Cs2CdSnTe4 (space group I-42m) by r2SCAN+rVV10 => modulus of rigidity (G) 11 GPa, tensile modulus 27 GPa
Sc3TaC3O (space group R3m) by r²SCAN => calculated density 6.45 g cm⁻³, energy relative to the most stable decomposition products 44 meV atom⁻¹, cohesive energy per atom 7.14 eV/atom, D(EF) 0.14 per eV per atom
Al2 Ca3 N4 (space group C2/c) by HSE => total magnetic moment per atom 0.00 Bohr magnetons per atom
shandite-type Pd3Tl2S2, (0001) face by r²SCAN => workfunction 4.57 eV
LiCaPO4 (space group P31c) by DD-r2SCANH => computed bandgap 9.16 eV
F9 Nb7 O12 (space group R3) by r2SCAN+rVV10 => transport spin polarisation Pt (negative for minority spin) 0.00 %, rms Fermi velocity 1.82 10⁵ m/s, lowest Drude plasma frequency in any crystal direction 1.17 eV, ρλ product 65.7 10⁻¹⁶ Ω m², product of bulk resistivity and mean free path along the most favourable axis 57.2 10⁻¹⁶ Ω m², ρλ along the worst axis 71.0 10⁻¹⁶ Ω m²
Br12 Cs1 Ge4 H12 N3 (space group R3) by r2SCAN+rVV10 => formation energy from the elements -0.69 eV/atom
Hf1 La2 N2 O2 (space group Pbam) by HSE => computed minimum direct band gap 1.75 eV
F3 Mg2 Nb1 O2 (space group Pmn21) by HSE => computed bandgap 2.38 eV
B2 Be2 O5 (space group Imm2) by HSE => computed minimum direct band gap 7.70 eV
Cu3 Po4 Ta1 (space group P3m1) by r²SCAN (remark: the magnetic order is undecided) => total magnetic moment per atom 0.05 Bohr magnetons per atom
Ge13O (space group Pmma), temperature: 300 by Boltzmann equation in PET-MAD, on a structure that the potential relaxed and DFT didn't => wave-like tunneling fraction of κL at 300 K from the Boltzmann transport equation with a machine learning potential 1.87 %, 4ph share of the total scattering rate of heat-carrying phonons at 300 K (phonon BTE with an ML potential) 10.0 %, phonon mean free path at 50% cumulative lattice thermal conductivity at 300 K (BTE, machine-learning potential) 175.1 nm, MLIP lattice thermal conductivity in the a direction at 300 K from the phonon BTE 28.46 W/mK, κL along b at 300 K (BTE, MLIP) 16.54 W/mK, c-axis lattice thermal conductivity at 300 K from the Boltzmann transport equation with a machine-learned potential 19.61 W/mK
Hg5 S12 Zn7 (space group I-4) by r2SCANh => static k value 12.2
H4 Na4 Rh1 (space group I4/m) by r²SCAN => volume per atom 13.5 Å³/atom
Ag2 Cl4 Hg1 (space group Cmmm) by r2SCAN+rVV10 => computed bandgap 1.20 eV
Lu3 O14 Sc1 Si4 (space group P2), temperature: 300 by r²SCAN => c-axis lattice thermal conductivity at 300 K from the Boltzmann transport equation with r2SCAN 7.39 W/mK